Simulation summary

With r²SCAN, we obtain for Ba3Rh2WO9 (space group #194) an oxygen 2p occupation number per atom of 5.0 and a normalized first moment of the occupied O 2p projected density of states about the VBM of -3.93 eV. Calculations on NaInGa2I4 (space group #10) with r²SCAN+rVV10 yield an absolute value of eQV_zz/h at the indium nucleus of 9.05 MHz and a frequency of the uppermost In NQR line of 1.45 MHz. With r²SCAN+rVV10, we obtain for K3NaTl4Br8 (space group R-3m) an average K Bader charge of 0.83 e, an average Na Bader charge of 0.89 e, an average Tl Bader charge of 0.67 e and an average Br Bader charge of -0.76 e. With r²SCAN+rVV10, we obtain for C12H14N6Ni (space group P-1) an average Ni Bader charge of 0.79 e, an average C Bader charge of 0.32 e, an average N Bader charge of -1.37 e and an average H Bader charge of 0.25 e. Calculations on NaPtIO6 (space group #163) with HSE06 yield a theoretical energy band gap of 3.9 eV. Calculations on HfPd (space group #63) with r²SCAN yield a theoretical band gap with SOC of 0.00 eV. Calculations on ZrRhIrGa (space group #119) with r²SCAN yield a dNN(Rh–Ga) of 2.75 Å, a dNN(Zr–Ir) of 2.75 Å and a dNN(Zr–Rh) of 2.75 Å. Calculations on BaN4 (space group #2) with r²SCAN yield a color coordinate L* of 78, a CIELAB a* of -5, a CIELAB b* (+ yellow, − blue) of 23 and a chroma C* of 24. Calculations on RbInThCl6 (space group #163) with HSE06 yield a theoretical energy band gap of 4.2 eV. Calculations on Pr2Fe2O3Se2 (space group I4/mmm) with r²SCAN yield a maximum atomic-sphere spin moment excluding 4f moments of 3.20 Bohr magnetons and a total energy of the lowest non-AM ordering minus that of the lowest AM ordering of -39 meV per magnetic atom. With r²SCAN, we obtain for W3NiRh4 (space group #139) (remark: metallic, and in good metals electrons carry most of the heat) a K/G of 2.16, a longitudinal elastic wave velocity (vl) of 5.69 km s⁻¹, a transverse elastic wave velocity vt of 3.05 km s⁻¹, an average sound speed v_avg of 3.40 km s⁻¹, a characteristic Debye temperature Θ of 420 K and a κ_min of 1.1 W/(m·K). With r²SCAN+U, we obtain for Cu2TiF8 (space group C2/m) a largest sphere-integrated spin magnetisation of 0.81 Bohr magnetons.